anatase-type tin(IV) oxide was studied in SCAN, where its calculated VBM–CBM gap equals 2.2 eV. Experimentally, SnO2 (tetragonal) has a band gap of 3.6 eV (bulk value).

Pb6HgS6Se [R3m] was studied in PBEsol, where its hole effective mass (harmonic mean over directions) equals 0.628 m_0.

monoclinic Ba4MgZn3Al2 [Cm] was studied in PBEsol, where its polycrystalline P-wave velocity equals 3.269 km/s, its isotropic aggregate VS equals 1.818 km/s and its elastic Debye temperature θD equals 194.8 K.

Within SevenNet-l3i5 (machine-learned potential), tetragonal AuCuAl2Se4 [I-4] is found to have a C44 of 22.37 GPa, a Poisson's ratio νH in the Hill approximation of 0.368, a polycrystalline P-wave velocity of 3.923 km/s, an isotropic aggregate VS of 1.792 km/s and an elastic Debye temperature θD of 209.8 K.

rhombohedral Ga2Al5Sb7 [R3m] was studied in PBEsol, where its electron effective mass equals 0.09 m_0.

Within PET-MAD-S 1.6 (machine-learned potential), Ba4Zn2Sb3P [Cm] is found to have a cell volume per atom of 34 Å^3/atom.

orthorhombic Pt2B [Pnnm] was studied in r2SCAN, where its cell length a equals 4.255 Å, its cell parameter along the b axis equals 5.629 Å, its cell length c equals 3.279 Å, its density equals 16.96 g/cm3 and its mean NN distance equals 2.155 Å.

Ba2CaTaS6 [C2/m] was studied in r²SCAN+D3(BJ)-ATM, where its mean density of states in a window of roughly ±0.2 eV centred on EF equals 0.791 states/eV per atom.

orthorhombic IrNi5 [Cmmm] (-1.5% equibiaxial strain in (010)) was studied in PBEsol, where its magnetic moment per atom equals 0.5 μB/atom.

Within SevenNet-l3i5 (machine-learned potential), hexagonal Ni3SbSn2 [P6/mmm] is found to have a formation energy from the elements of -0.2 eV atom⁻¹.

zincite (zinc monoxide) (-3% equibiaxial strain in (10-10), other strain components zero) was studied in PET-OMAD-S (machine-learned potential), where its lowest zone-centre optic mode frequency (negative when imaginary) equals 69.51 cm⁻¹.

Within Stillinger-Weber (force field), trigonal Cd2Zn4S3Se3 [P3m1] (-0.5% equibiaxial strain in (10-10)) (remark: without LO-TO splitting) is found to have a highest phonon wavenumber at q = 0 (without LO–TO splitting) of 435 cm⁻¹.